Computed values

We ran SevenNet-0+D3(BJ) (machine-learned potential) on Li4GeS3O (Cmc21) (remark: doubtful: the cell and its end members may not have kept one structure) and found that its mixing energy relative to Li4GeO4 and Li4GeS4 in the Cmcm structure is 54.00 meV/atom.
When Li8Ge2SO7 (Pm) is calculated with vdW-DF, the mixing energy relative to Li4GeO4 and Li4GeS4 in the Cmcm structure is 47.91 meV/atom.